Relaxed structures from a DFT study of these cases:
- an N vacancy with added H near the interface of Si3N4 on the polar faces of GaN
- an N vacancy near the interface of Si3N4 on the polar faces of GaN

They can include metastable forms and reference structures, such as a clean host or a free molecule. Learned potentials proposed many of the starting structures, and made any amorphous part.

A periodic cell (Ga75H22N145Si50, charge +2), relaxed in r2SCAN:
292
Lattice="11.4786 0 0 -0.4415 11.4701 0 -0.2932 -0.2245 23.9293" pbc="T T T"
H 7.208 10.315 0.036
N 10.178 1.207 0.476
N -0.015 6.578 0.583
N 9.149 4.381 0.678
N 1.697 0.41 0.842
N 6.99 1.957 0.798
N 6.122 4.993 0.771
N 2.16 8.834 0.833
N 10.541 9.612 0.79
N 4.332 11.082 0.818
N 3.825 2.7 0.88
N 0.739 3.527 0.877
N 3.038 5.758 0.852
N 8.294 7.347 0.935
N 5.256 8.071 0.889
N 7.42 10.397 1.02
Ga 8.736 2.481 1.259
Ga 9.238 10.952 1.327
Ga 0.41 1.641 1.397
Ga 5.69 3.17 1.408
Ga 10.916 4.837 1.44
Ga 4.729 6.257 1.417
Ga 1.762 7.005 1.362
Ga 10.118 7.827 1.369
Ga 0.84 10.165 1.39
Ga 6.55 0.275 1.486
Ga 3.374 0.885 1.478
Ga 2.565 4.075 1.481
Ga 7.835 5.556 1.467
Ga 3.91 9.324 1.494
Ga 6.991 8.608 1.557
N 8.796 2.503 3.272
N 1.684 7.084 3.346
N 10.101 7.845 3.321
N 9.222 10.934 3.302
N 6.539 0.201 3.424
N 3.474 0.945 3.418
N 0.36 1.73 3.357
N 5.655 3.264 3.367
N 2.563 4.003 3.418
N 10.956 4.822 3.352
N 7.871 5.549 3.383
N 4.805 6.318 3.381
N 3.906 9.363 3.411
N 0.816 10.12 3.362
N 6.999 8.613 3.461
Ga 1.684 0.444 3.995
Ga 10.09 1.236 3.99
Ga 7.014 2.006 3.961
Ga 3.901 2.738 4.021
Ga 0.798 3.505 4.002
Ga 9.202 4.266 3.987
Ga 6.098 5.034 4.012
Ga 3.017 5.808 3.979
Ga -0.058 6.596 4.012
Ga 8.346 7.334 4.012
Ga 5.227 8.084 4.048
Ga 2.119 8.856 4.012
Ga 10.533 9.645 3.971
Ga 7.461 10.425 4.004
Ga 4.345 11.156 4.052
N 7.011 2.008 5.93
N 9.213 4.287 5.935
N 3.023 5.816 5.943
N 10.536 9.658 5.929
N 1.692 0.469 5.963
N 10.097 1.241 5.953
N 3.905 2.758 5.972
N 0.809 3.521 5.956
N 6.119 5.048 5.955
N -0.067 6.588 5.96
N 8.345 7.353 5.952
N 5.231 8.107 5.983
N 2.132 8.883 5.963
N 7.463 10.426 5.955
N 4.346 11.172 5.996
Ga 6.566 0.227 6.568
Ga 3.45 0.984 6.601
Ga 0.384 1.745 6.614
Ga 8.768 2.509 6.575
Ga 5.674 3.264 6.576
Ga 2.577 4.035 6.583
Ga 10.977 4.795 6.582
Ga 7.887 5.566 6.554
Ga 4.786 6.312 6.577
Ga 1.711 7.093 6.573
Ga 10.105 7.889 6.578
Ga 7.011 8.636 6.551
Ga 3.898 9.382 6.584
Ga 0.815 10.164 6.6
Ga 9.229 10.929 6.585
N 6.559 0.23 8.534
N 8.769 2.526 8.53
N 5.67 3.274 8.533
N 2.58 4.042 8.548
N 10.989 4.802 8.54
N 7.889 5.591 8.499
N 4.796 6.315 8.528
N 1.717 7.103 8.52
N 10.114 7.928 8.532
N 7.013 8.651 8.502
N 3.903 9.381 8.53
N 9.24 10.945 8.547
N 3.455 1 8.564
N 0.402 1.755 8.594
N 0.831 10.178 8.577
Ga 7.002 2.02 9.148
Ga 9.205 4.322 9.129
Ga 6.137 5.052 9.135
Ga -0.061 6.614 9.098
Ga 8.348 7.377 9.094
Ga 5.248 8.107 9.086
Ga 7.468 10.435 9.111
Ga 4.331 11.173 9.113
Ga 10.099 1.264 9.174
Ga 3.904 2.786 9.19
Ga 0.839 3.542 9.229
Ga 3.024 5.82 9.16
Ga 2.14 8.878 9.167
Ga 10.559 9.702 9.239
Ga 1.72 0.475 9.255
N -0.085 6.647 11.019
N 8.36 7.418 11.035
N 5.279 8.091 11.039
N 10.085 1.3 11.122
N 6.996 2.019 11.116
N 9.184 4.371 11.07
N 6.15 5.046 11.096
N 3.026 5.831 11.113
N 2.162 8.851 11.129
N 7.475 10.451 11.079
N 4.304 11.138 11.063
N 3.908 2.807 11.164
N 0.837 3.567 11.242
N 1.754 0.472 11.269
N 10.582 9.77 11.277
Ga 6.515 0.213 11.596
Ga 10.95 4.888 11.646
Ga 7.029 8.658 11.568
Ga 3.95 9.331 11.642
Ga 8.769 2.59 11.705
Ga 5.685 3.284 11.743
Ga 7.874 5.673 11.708
Ga 4.806 6.309 11.662
Ga 1.656 7.056 11.698
Ga 10.116 7.934 11.707
Ga 3.54 1.011 11.782
Ga 0.371 1.754 11.845
Ga 9.181 11.044 11.797
Ga 2.609 4.097 11.911
Ga 0.949 10.134 11.933
H 4.093 1.19 13.41
H 0.216 1.535 13.383
N 6.288 -0.009 13.452
N 8.815 2.938 13.585
N 10.722 5.201 13.584
N 5.039 6.227 13.579
N 1.363 7.086 13.618
N 10.034 7.874 13.617
N 7.039 8.656 13.595
N 4.075 8.77 13.634
N 8.044 5.904 13.662
N 5.616 3.23 13.823
N 2.967 4.337 13.796
N 9.025 -0.095 13.854
N 1.611 9.806 13.868
H -0.094 4.525 13.999
H 4.162 9.712 14.041
H 6.588 3.46 14.059
Si 9.059 4.598 14.093
Si 7.043 10.471 14.148
Si 8.461 7.528 14.183
Si 5.474 7.747 14.18
Si 2.384 8.281 14.235
Si 4.575 4.727 14.312
Si -0.231 6.825 14.252
Si 5.626 1.323 14.404
H 0.474 2.666 14.427
H 9.358 10.946 14.404
Si 8.759 1.616 14.71
N 0.55 3.397 15.142
Si 0.983 10.61 15.172
Si 2.16 3.968 15.271
N 7.173 1.508 15.417
N 1.665 0.797 15.493
N 10.789 10.644 15.659
N 4.808 0.57 15.831
N 10.109 1.778 15.849
N 9.163 4.327 15.753
N 6.767 10.296 15.831
N 3.346 2.874 15.929
N 5.8 7.735 15.858
N 2.93 7.79 15.85
N 8.511 7.984 15.867
N -0.389 6.792 16.015
Si 10.578 3.427 16.129
N 4.623 5.09 16.066
H 5.777 6.775 16.204
Si -0.016 0.81 16.25
Si 3.172 1.245 16.267
H 9.081 5.122 16.375
N 1.918 5.32 16.365
Si 6.532 0.303 16.49
Si 7.063 8.723 16.468
Si 3.357 6.218 16.617
N 1.447 9.908 16.765
Si 9.835 7.624 16.905
Si 2.755 8.962 17.032
Si 4.391 3.61 17.061
H 6.488 2.64 17.214
Si 0.463 5.721 17.184
Si -0.214 10.188 17.275
N 11.028 4.182 17.58
N 5.618 2.578 17.745
H 6.727 6.138 17.828
N 2.771 1.272 17.933
N 10.442 8.917 17.945
N 0.006 0.317 17.976
N 9.332 6.459 18.065
N 7.177 8.966 18.134
N 7.091 0.381 18.157
H 2.357 0.439 18.323
N 3.328 3.987 18.343
N 3.779 6.605 18.278
N 0.559 6.688 18.651
H 8.707 1.984 18.759
Si 7.848 6.029 18.779
Si 7.526 10.52 18.882
Si 2.623 2.595 19.006
Si 9.959 3.848 18.988
Si 3.631 8.174 18.953
Si 5.94 1.374 19.105
N 9.653 2.162 19.087
N 8.233 4.423 19.259
Si 10.493 0.701 19.418
Si 3.787 5.241 19.403
Si 10.495 6.455 19.367
N 9.137 10.694 19.47
Si 6.583 8.327 19.64
Si 10.199 9.266 19.657
N 2.198 8.518 19.829
N 5.025 0.028 19.866
N 4.915 8.483 19.94
N 1.169 2.836 19.95
N 5.305 4.712 20.127
N 10.786 4.891 20.063
N 7.396 6.947 20.214
Si 1.481 6.998 20.172
N 3.717 2.258 20.258
N 2.326 5.499 20.346
N 9.867 7.74 20.303
N 6.811 9.936 20.327
N 6.423 2.399 20.42
Si 7.028 4.02 20.403
N 2.16 0.209 20.543
Si 0.917 4.431 20.641
N 0.026 9.786 20.701
Si 1.771 9.955 20.772
Si 4.974 10.032 20.791
Si 3.78 0.658 20.857
Si 4.904 3.198 20.892
Si 1.146 1.488 21.116
N 11.018 0.86 21.184
H -0.346 10.638 21.151
Si 8.66 7.373 21.472
H 0.153 8.142 21.627
N 0.608 7.229 21.694
N 3.287 10.008 21.711
Si 7.374 10.15 21.957
N 7.3 4.309 22.133
N 8.416 0.313 22.175
N 0.622 4.726 22.341
N 8.235 8.751 22.334
N 9.457 5.993 22.37
N 5.647 10.267 22.413
H 7.608 0.838 22.531
N 4.129 0.962 22.514
Si 9.832 1.231 22.54
N 10.07 2.977 22.539
N 4.521 3.608 22.494
H 5.434 6.117 22.53
N 1.667 2.259 22.571
Si -0.274 6.138 22.726
Si 8.906 4.351 22.83
Si 5.754 4.74 22.96
Si 4.146 10.875 23.023
Si 3.411 2.393 23.096
Si 0.33 3.268 23.098
H 1.924 8.601 23.742
H 10.175 9.37 23.698
H 4.996 7.884 23.799
H 7.96 7.261 23.853

A periodic cell (Ga75H22N145Si50, charge +2), relaxed in r2SCAN:
292
Lattice="11.4786 0 0 -0.4415 11.4701 0 -0.2932 -0.2245 23.9293" pbc="T T T"
H 7.213 10.313 0.035
N 10.186 1.198 0.477
N -0.007 6.567 0.574
N 9.154 4.372 0.675
N 1.704 0.402 0.837
N 6.995 1.948 0.797
N 6.125 4.983 0.767
N 3.042 5.75 0.847
N 2.166 8.826 0.832
N 10.548 9.603 0.788
N 4.341 11.069 0.826
N 3.829 2.693 0.882
N 0.746 3.519 0.871
N 8.3 7.338 0.93
N 5.261 8.061 0.887
N 7.427 10.388 1.019
Ga 8.74 2.473 1.261
Ga 9.245 10.943 1.329
Ga 0.417 1.634 1.397
Ga 5.697 3.161 1.409
Ga 10.922 4.828 1.436
Ga 4.733 6.248 1.417
Ga 1.767 6.996 1.36
Ga 10.125 7.817 1.364
Ga 0.846 10.157 1.39
Ga 6.56 0.267 1.493
Ga 3.38 0.876 1.48
Ga 2.569 4.069 1.483
Ga 7.839 5.547 1.463
Ga 3.915 9.311 1.498
Ga 6.997 8.599 1.555
N 8.799 2.495 3.272
N 10.959 4.814 3.348
N 1.687 7.077 3.344
N 10.104 7.837 3.316
N 9.226 10.927 3.301
N 6.542 0.194 3.426
N 3.477 0.938 3.418
N 0.364 1.723 3.355
N 5.658 3.256 3.367
N 2.566 3.996 3.417
N 7.874 5.541 3.378
N 4.807 6.31 3.379
N 3.908 9.354 3.412
N 0.819 10.113 3.36
N 7.001 8.605 3.458
Ga 1.688 0.437 3.997
Ga 10.093 1.229 3.99
Ga 7.016 1.999 3.965
Ga 3.904 2.731 4.023
Ga 0.801 3.499 4.002
Ga 9.204 4.259 3.985
Ga 6.1 5.027 4.012
Ga 3.02 5.801 3.981
Ga -0.055 6.588 4.01
Ga 8.349 7.326 4.01
Ga 5.23 8.075 4.048
Ga 2.12 8.848 4.013
Ga 10.536 9.637 3.97
Ga 7.464 10.416 4.005
Ga 4.347 11.148 4.054
N 7.011 2.001 5.931
N 9.213 4.282 5.933
N 3.023 5.81 5.943
N 8.345 7.346 5.948
N 10.536 9.652 5.927
N 1.693 0.463 5.963
N 10.098 1.234 5.951
N 3.906 2.752 5.973
N 0.81 3.516 5.954
N 6.118 5.042 5.954
N -0.067 6.582 5.958
N 5.231 8.101 5.981
N 2.132 8.877 5.963
N 7.463 10.419 5.954
N 4.346 11.165 5.995
Ga 6.566 0.22 6.571
Ga 3.452 0.977 6.603
Ga 0.385 1.74 6.613
Ga 8.768 2.502 6.575
Ga 5.674 3.258 6.579
Ga 2.577 4.03 6.586
Ga 10.977 4.79 6.581
Ga 7.885 5.56 6.555
Ga 4.786 6.307 6.578
Ga 1.711 7.087 6.576
Ga 10.103 7.883 6.576
Ga 7.01 8.629 6.552
Ga 3.898 9.376 6.586
Ga 0.814 10.158 6.6
Ga 9.228 10.922 6.585
N 6.557 0.222 8.535
N 8.767 2.52 8.528
N 5.669 3.269 8.534
N 2.579 4.039 8.549
N 10.987 4.798 8.538
N 7.884 5.586 8.498
N 4.793 6.311 8.527
N 1.713 7.098 8.522
N 10.107 7.923 8.528
N 7.008 8.645 8.499
N 3.9 9.376 8.53
N 9.236 10.939 8.545
N 3.455 0.994 8.565
N 0.402 1.752 8.591
N 0.826 10.175 8.576
Ga 6.999 2.012 9.149
Ga 9.201 4.318 9.124
Ga 6.13 5.049 9.14
Ga -0.068 6.611 9.098
Ga 8.34 7.373 9.098
Ga 5.245 8.102 9.093
Ga 7.463 10.426 9.116
Ga 4.33 11.165 9.121
Ga 10.098 1.259 9.17
Ga 3.903 2.781 9.193
Ga 0.839 3.539 9.23
Ga 3.025 5.818 9.167
Ga 2.137 8.874 9.166
Ga 10.553 9.694 9.234
Ga 1.719 0.472 9.251
N -0.098 6.647 11.017
N 8.346 7.414 11.034
N 5.272 8.089 11.039
N 10.088 1.295 11.116
N 6.993 2.01 11.116
N 9.178 4.366 11.061
N 6.138 5.044 11.1
N 3.025 5.835 11.118
N 2.15 8.852 11.127
N 7.471 10.44 11.079
N 4.302 11.128 11.07
N 3.905 2.802 11.163
N 0.836 3.568 11.243
N 1.752 0.472 11.265
N 10.571 9.763 11.274
Ga 6.515 0.2 11.603
Ga 10.942 4.886 11.639
Ga 7.014 8.649 11.597
Ga 8.768 2.585 11.693
Ga 5.683 3.278 11.742
Ga 7.865 5.667 11.704
Ga 4.806 6.318 11.694
Ga 1.645 7.053 11.692
Ga 10.096 7.929 11.715
Ga 3.942 9.319 11.653
Ga 3.542 1.006 11.789
Ga 0.369 1.754 11.841
Ga 9.173 11.041 11.791
Ga 2.614 4.099 11.913
Ga 0.931 10.136 11.901
H 4.083 1.172 13.406
H 0.228 1.531 13.383
N 6.315 -0.015 13.464
N 8.835 2.931 13.572
N 10.712 5.202 13.574
N 8.033 5.884 13.648
N 5.039 6.237 13.602
N 1.331 7.098 13.605
N 9.998 7.873 13.628
N 7.032 8.653 13.609
N 4.027 8.75 13.625
N 9.045 -0.093 13.836
N 5.629 3.215 13.822
N 2.987 4.338 13.793
N 1.598 9.819 13.89
H -0.094 4.537 13.988
H 4.118 9.687 14.043
H 6.6 3.454 14.053
Si 9.055 4.592 14.082
Si -0.259 6.828 14.244
Si 8.416 7.514 14.187
Si 2.351 8.285 14.227
Si 7.068 10.452 14.166
Si 4.597 4.733 14.32
Si 5.42 7.751 14.299
Si 5.676 1.325 14.404
H 0.499 2.698 14.413
H 9.376 10.943 14.374
Si 8.784 1.614 14.693
N 0.568 3.423 15.135
Si 1.005 10.677 15.15
Si 2.177 4.006 15.269
N 7.205 1.527 15.418
N 1.69 0.833 15.521
N 9.168 4.315 15.742
N 10.836 10.641 15.657
N 4.847 0.57 15.824
N 10.136 1.781 15.836
N 3.329 2.888 15.941
N 2.803 7.815 15.868
N 5.577 7.886 15.937
N 8.429 7.924 15.878
N 6.883 10.333 15.863
N -0.405 6.791 16.008
Si 10.595 3.441 16.115
N 4.639 5.06 16.065
Si 3.246 1.267 16.237
Si 0.002 0.832 16.26
H 9.059 5.104 16.369
N 1.964 5.355 16.367
Si 6.607 0.306 16.49
Si 6.941 8.682 16.465
Si 3.448 6.253 16.595
Si 9.778 7.586 16.883
N 1.571 10.059 16.905
Si 2.928 8.998 17.014
Si 4.398 3.611 17.065
H 6.506 2.662 17.227
Si 0.491 5.741 17.169
Si -0.294 10.187 17.274
H 1.814 10.931 17.433
N 11.047 4.185 17.569
N 5.632 2.576 17.747
H 6.716 6.138 17.806
N 2.926 1.171 17.938
N 10.423 8.89 17.921
N 0.008 0.308 17.971
N 9.327 6.434 18.067
N 7.167 8.956 18.136
N 7.122 0.39 18.169
N 3.323 3.956 18.349
N 3.791 6.594 18.285
H 3.486 0.51 18.469
N 0.557 6.692 18.648
H 8.73 1.966 18.719
Si 7.83 6.01 18.764
Si 7.535 10.499 18.871
Si 2.651 2.545 19.003
Si 9.962 3.842 18.971
Si 3.67 8.145 18.981
Si 5.973 1.376 19.107
N 9.665 2.151 19.074
N 8.233 4.405 19.252
Si 10.494 0.694 19.432
Si 3.783 5.221 19.395
Si 10.495 6.436 19.357
N 9.151 10.678 19.46
Si 6.6 8.312 19.641
Si 10.201 9.244 19.65
N 5.026 0.014 19.85
N 2.221 8.509 19.816
N 1.186 2.806 19.927
N 4.936 8.457 19.981
N 5.305 4.691 20.12
N 10.794 4.873 20.053
N 7.405 6.927 20.215
Si 1.483 6.989 20.155
N 3.735 2.216 20.258
N 2.324 5.487 20.335
N 9.874 7.723 20.296
N 6.825 9.931 20.328
N 6.435 2.386 20.432
Si 7.035 4.01 20.403
N 2.173 0.194 20.555
Si 0.925 4.412 20.622
N 0.038 9.773 20.671
Si 1.782 9.943 20.76
Si 4.998 10.019 20.794
Si 3.794 0.62 20.896
Si 4.908 3.181 20.887
Si 1.158 1.473 21.11
H -0.334 10.623 21.125
N 11.028 0.849 21.182
Si 8.667 7.354 21.466
H 0.157 8.13 21.62
N 0.619 7.222 21.685
N 3.308 10.024 21.696
Si 7.393 10.138 21.956
N 7.305 4.302 22.132
N 8.43 0.302 22.174
N 0.632 4.711 22.325
N 8.251 8.738 22.328
N 9.469 5.979 22.362
N 5.664 10.264 22.415
H 7.621 0.825 22.527
N 4.151 0.955 22.535
Si 9.841 1.222 22.547
N 10.078 2.966 22.536
N 4.522 3.599 22.487
H 5.435 6.106 22.523
N 1.678 2.25 22.562
Si -0.262 6.125 22.716
Si 8.912 4.34 22.827
Si 5.757 4.73 22.956
Si 4.168 10.866 23.035
Si 3.418 2.387 23.101
Si 0.339 3.259 23.092
H 1.927 8.591 23.741
H 10.181 9.363 23.697
H 7.965 7.254 23.848
H 5 7.872 23.797

A periodic cell (Ga75H22N145Si50, charge +1, net moment 1 μB), relaxed in r2SCAN:
292
Lattice="11.4786 0 0 -0.4415 11.4701 0 -0.2932 -0.2245 23.9293" pbc="T T T"
H 7.221 10.309 0.037
N 10.179 1.199 0.474
N -0.01 6.572 0.578
N 9.151 4.374 0.676
N 1.7 0.403 0.843
N 6.993 1.95 0.796
N 6.125 4.987 0.772
N 3.042 5.753 0.85
N 2.164 8.828 0.834
N 10.545 9.605 0.79
N 4.333 11.076 0.827
N 3.826 2.693 0.879
N 0.741 3.521 0.874
N 8.298 7.341 0.935
N 5.26 8.066 0.896
N 7.425 10.39 1.022
Ga 8.741 2.474 1.259
Ga 9.244 10.947 1.331
Ga 0.411 1.635 1.396
Ga 5.692 3.162 1.41
Ga 10.92 4.832 1.438
Ga 4.732 6.249 1.423
Ga 1.764 6.998 1.363
Ga 10.124 7.819 1.369
Ga 0.844 10.159 1.396
Ga 6.555 0.269 1.49
Ga 3.373 0.881 1.485
Ga 2.566 4.07 1.481
Ga 7.84 5.549 1.469
Ga 3.911 9.317 1.502
Ga 6.997 8.602 1.564
N 8.8 2.496 3.272
N 1.688 7.078 3.346
N 10.105 7.838 3.319
N 9.227 10.928 3.302
N 6.543 0.195 3.424
N 3.477 0.94 3.421
N 0.364 1.725 3.356
N 5.658 3.257 3.367
N 2.567 3.998 3.416
N 10.96 4.817 3.35
N 7.875 5.543 3.382
N 4.809 6.311 3.383
N 3.909 9.357 3.414
N 0.819 10.114 3.363
N 7.003 8.607 3.463
Ga 1.687 0.438 4.003
Ga 10.094 1.23 3.996
Ga 7.018 2 3.968
Ga 3.904 2.733 4.028
Ga 0.802 3.499 4.006
Ga 9.206 4.26 3.991
Ga 6.102 5.028 4.018
Ga 3.02 5.801 3.987
Ga -0.054 6.59 4.016
Ga 8.351 7.328 4.018
Ga 2.122 8.85 4.02
Ga 10.536 9.638 3.978
Ga 7.466 10.419 4.011
Ga 5.231 8.078 4.055
Ga 4.349 11.15 4.059
N 7.015 2.002 5.931
N 9.217 4.282 5.935
N 3.027 5.811 5.944
N 10.539 9.652 5.93
N 1.696 0.463 5.964
N 10.102 1.234 5.954
N 3.909 2.753 5.974
N 0.813 3.516 5.955
N 6.122 5.043 5.955
N -0.063 6.583 5.96
N 8.35 7.347 5.952
N 5.236 8.102 5.983
N 2.136 8.877 5.964
N 7.467 10.421 5.956
N 4.35 11.167 5.996
Ga 6.57 0.221 6.58
Ga 3.455 0.977 6.613
Ga 0.389 1.74 6.624
Ga 8.773 2.503 6.583
Ga 5.678 3.258 6.586
Ga 2.581 4.03 6.594
Ga 10.982 4.79 6.59
Ga 7.89 5.56 6.564
Ga 4.79 6.307 6.586
Ga 1.715 7.088 6.584
Ga 10.108 7.884 6.588
Ga 7.015 8.63 6.561
Ga 3.902 9.377 6.595
Ga 0.818 10.158 6.611
Ga 9.233 10.922 6.597
N 6.564 0.223 8.537
N 8.775 2.52 8.531
N 5.675 3.269 8.535
N 2.585 4.037 8.55
N 10.994 4.797 8.541
N 7.893 5.586 8.502
N 4.8 6.311 8.528
N 1.72 7.097 8.522
N 10.115 7.923 8.535
N 7.018 8.647 8.502
N 3.907 9.376 8.53
N 3.461 0.992 8.565
N 0.409 1.75 8.595
N 0.833 10.172 8.577
N 9.245 10.938 8.55
Ga 9.209 4.318 9.138
Ga 6.138 5.048 9.149
Ga -0.059 6.61 9.11
Ga 8.349 7.374 9.111
Ga 5.253 8.103 9.101
Ga 7.472 10.428 9.131
Ga 4.336 11.165 9.136
Ga 10.105 1.258 9.183
Ga 7.007 2.013 9.158
Ga 3.908 2.777 9.204
Ga 0.846 3.537 9.242
Ga 3.03 5.817 9.176
Ga 2.145 8.874 9.181
Ga 1.727 0.466 9.271
Ga 10.565 9.695 9.258
N -0.086 6.644 11.023
N 8.358 7.412 11.041
N 5.286 8.089 11.037
N 10.094 1.292 11.122
N 7.005 2.015 11.116
N 9.189 4.365 11.071
N 6.152 5.042 11.101
N 3.033 5.832 11.119
N 2.164 8.847 11.126
N 7.481 10.446 11.088
N 4.313 11.13 11.074
N 3.912 2.798 11.161
N 0.845 3.564 11.245
N 1.758 0.462 11.263
N 10.586 9.762 11.283
Ga 6.52 0.208 11.615
Ga 7.026 8.653 11.609
Ga 8.779 2.583 11.711
Ga 5.685 3.276 11.744
Ga 10.956 4.884 11.657
Ga 7.876 5.667 11.724
Ga 4.815 6.318 11.694
Ga 1.658 7.055 11.711
Ga 10.111 7.929 11.729
Ga 3.953 9.32 11.67
Ga 3.54 1 11.826
Ga 9.188 11.038 11.816
Ga 0.383 1.745 11.851
Ga 2.624 4.095 11.923
Ga 0.958 10.126 11.962
H 3.997 1.152 13.401
H 0.235 1.524 13.386
N 6.342 0.034 13.477
N 8.853 2.925 13.587
N 10.729 5.195 13.585
N 5.056 6.23 13.589
N 1.35 7.079 13.615
N 10.016 7.864 13.633
N 7.057 8.666 13.607
N 4.058 8.758 13.607
N 8.051 5.883 13.664
N 5.645 3.217 13.82
N 2.993 4.335 13.796
N 9.07 -0.098 13.854
N 1.601 9.794 13.868
H 6.617 3.475 14.033
H -0.08 4.525 14.005
Si 9.076 4.588 14.099
H 4.13 9.682 14.057
Si 8.435 7.523 14.201
Si 7.08 10.467 14.171
Si 4.596 4.742 14.326
Si -0.237 6.825 14.258
Si 5.428 7.742 14.299
Si 2.38 8.264 14.259
Si 5.73 1.375 14.444
H 0.522 2.656 14.446
H 9.396 10.931 14.405
Si 8.819 1.608 14.72
N 0.578 3.413 15.133
Si 1.026 10.579 15.212
Si 2.186 3.99 15.279
N 1.685 0.783 15.503
N 7.243 1.539 15.452
N 10.825 10.606 15.687
N 4.874 0.651 15.827
N 9.194 4.303 15.756
N 2.911 7.794 15.843
N 10.163 1.761 15.862
N 3.344 2.867 15.931
N 5.651 7.836 15.921
N 8.462 7.952 15.887
N 6.88 10.34 15.865
N -0.403 6.785 16.019
Si 10.621 3.417 16.129
N 4.624 5.068 16.062
Si 0.014 0.762 16.274
Si 3.197 1.239 16.256
H 9.101 5.097 16.378
N 1.955 5.338 16.368
Si 6.961 8.687 16.446
Si 6.584 0.305 16.489
Si 3.417 6.283 16.573
Si 3.11 9.243 16.806
N 1.504 9.858 16.782
Si 9.805 7.613 16.898
Si 4.387 3.619 17.046
H 6.476 2.633 17.201
Si 0.497 5.74 17.169
Si -0.129 10.116 17.286
N 11.054 4.181 17.583
N 5.623 2.608 17.765
H 6.709 6.137 17.805
N 2.805 1.25 17.937
N 10.429 8.896 17.947
N 0.037 0.269 18.003
N 9.323 6.444 18.071
N 7.116 8.969 18.134
N 7.092 0.396 18.176
H 2.354 0.418 18.289
N 3.325 3.971 18.341
N 3.771 6.609 18.277
H 8.736 1.965 18.71
N 0.554 6.679 18.661
Si 7.833 6 18.75
Si 3.567 8.223 18.789
Si 7.511 10.518 18.871
Si 2.623 2.581 18.992
Si 9.975 3.834 18.973
Si 5.938 1.393 19.092
N 9.669 2.143 19.076
N 8.232 4.403 19.258
Si 10.5 0.672 19.4
Si 3.769 5.241 19.368
Si 10.49 6.44 19.36
N 9.116 10.675 19.481
Si 6.626 8.308 19.626
Si 10.194 9.248 19.639
N 2.226 8.512 19.823
N 5.017 0.022 19.868
N 1.17 2.823 19.95
N 4.883 8.398 20
N 5.294 4.727 20.133
N 10.78 4.877 20.068
Si 1.487 6.998 20.146
N 7.39 6.925 20.219
N 3.707 2.263 20.267
N 2.328 5.495 20.346
N 9.864 7.727 20.306
N 6.772 9.922 20.322
N 6.404 2.398 20.432
Si 7.024 4.011 20.395
N 2.166 0.194 20.562
Si 0.918 4.426 20.63
H 4.625 7.721 20.726
N 0.029 9.772 20.681
Si 1.776 9.937 20.754
Si 4.974 10.077 20.819
Si 3.775 0.671 20.855
Si 4.891 3.214 20.887
Si 1.142 1.477 21.112
H -0.342 10.618 21.14
N 11.017 0.844 21.185
Si 8.665 7.356 21.469
H 0.155 8.133 21.615
N 0.617 7.225 21.686
N 3.301 9.974 21.724
Si 7.376 10.141 21.951
N 7.299 4.307 22.133
N 8.415 0.301 22.174
N 0.627 4.718 22.337
N 8.218 8.736 22.324
N 9.46 5.986 22.373
N 5.651 10.267 22.428
H 7.611 0.823 22.543
N 4.125 0.951 22.516
Si 9.837 1.22 22.53
N 10.07 2.968 22.539
N 4.517 3.605 22.499
H 5.432 6.111 22.542
N 1.665 2.248 22.572
Si -0.264 6.134 22.716
Si 8.908 4.344 22.827
Si 5.757 4.725 22.963
Si 4.137 10.869 23.035
Si 3.406 2.386 23.095
Si 0.331 3.262 23.093
H 1.923 8.596 23.743
H 10.187 9.368 23.698
H 5.003 7.881 23.807
H 7.962 7.254 23.853
